DFT results

crystal  space group  case  method  remark  result
monoclinic HfO2  P21/c  Si on Hf's site next to interstitial N, charge -1, at a 4-fold site of O, C1 symmetry, local vibrational mode: the 3rd highest of 4, mainly a stretch of O-Si  PBEsol at r2SCAN's lattice  its lab check passed, but had no case like this  harmonic frequency 863 cm^-1
Si(111) with each topmost Si atom capped by a single H  -  gain peak (mostly the Si-H stretch of SiH bonded to three Si; the lower in wavenumber of 2 such) in the infrared difference spectrum (after less before, reacting groups only, field normal to the surface, 20 cm-1 line width) of the step Si-H* + SiMe3(NMe2) → Si-SiMe3* + HNMe2, supercell cross-section 1.2 nm²  r2SCAN+rVV10  the product may have lower forms  harmonic vibrational frequency 2128 cm^-1